With EAM (force field), we obtain for Ti4AgCu3 (No. 38) (-1% (001) biaxial strain) (remark: doubtful: it relaxed to a cell whose proportions differ from the given one's by over 8%) a ΔE vs. the undeformed cell of 0.264 meV/atom and an average in-plane stress (σ_xx + σ_yy)/2 (tensile > 0) of -0.261 GPa.

With PBEsol, we obtain for WCrN (No. 129) ([110] axis strained uniaxially by -1%) a calculated band gap E_g of 0.0 eV.

Calculations on IrNiGeSi (No. 31) with PET-OMat-S (machine-learned potential) yield a compression modulus of 164 GPa.

Calculations on TaTi4C5 (No. 166) with r²SCAN+rVV10 yield a calculated band gap E_g of 0.0 eV.